Calculated properties

## SnO (Pmn2$_1$), 2D form, 2 layers
optB86b-vdW results
remark: doubtful: it includes the strain energy of another functional's geometry
cleaving energy: 0.39 J/m2

## Ti$_2$HfCN$_2$ (Cm), neutral N-site vacancy (next to 3 Hf and 3 Ti), under -1.5% of biaxial strain in the (11-20) plane, 24-atom cell
GGA-PBEsol results
density of states N(E) averaged over approximately E$_F$ ± 0.4 eV: 0.332 states/eV per atom

## BN, sheet
HSE results
E$_{vac}$ − E$_{VBM}$: 6.59 eV

## MnGa$_2$S$_4$ (R3m)
PBE+D3(BJ) results
density of states N(E) averaged over approximately E$_F$ ± 0.2 eV: 0.270 states/eV per atom
spin polarisation of the electronic states near the Fermi level: 0.17 %
largest atomic spin magnetic moment: 3.900 Bohr magnetons

## BaAg2SnSe4 (I222), (001) surface, 4.3 Å film
GGA-PBEsol results
E$_{vac}$ − E$_{VBM}$: 5.62 eV

## PtAl (P4/mmm), (110)-oriented surface, 4.5 Å film
GGA-PBEsol results
⟨d$_{NN}$⟩: 2.589 Å
extent of the slab's atomic coordinates along the surface normal: 2.192 Å
min. internuclear distance: 2.589 Å

## Mg$_4$Zn$_3$CdTe$_8$ (R3m)
GGA-PBEsol results
electron effective mass m*: 0.11 m_e

## GeSi$_{11}$ (Cm), neutral Si-site vacancy (site 1 of 11), 36-atom cell
r²SCAN results
mean outward relaxation of the nearest neighbours around the defect: -0.078 Å
largest displacement magnitude among host-lattice atoms: 0.111 Å

## Ge$_4$SnSiN$_8$ (Pm)
optB88-vdW results
remark: doubtful: it includes the strain energy of another functional's geometry
ΔH$_{mix}$ relative to Ge$_2$SiN$_4$ (Pm) and Ge$_2$SnN$_4$ (Pm): 32.31 meV atom⁻¹

## ScGaAlInO$_6$ (R3), neutral Al antisite on the In site, 40-atom cell, from the pure elements
r²SCAN+rVV10 results
defect formation enthalpy ΔH$_f$: -3.10 eV

## PbSnSTe (R3m)
PET-OMat-S (machine-learned potential) results
average volume per atom: 30.0 Å^3/atom

## Co (Fm-3m), (111)-oriented surface, 16.2 Å film
r²SCAN results
γ$_{surf}$: 2.41 J/m2
experimental value: Co (Fm-3m): mean surface energy = 2.282 J/m² (high temperature, near melting point)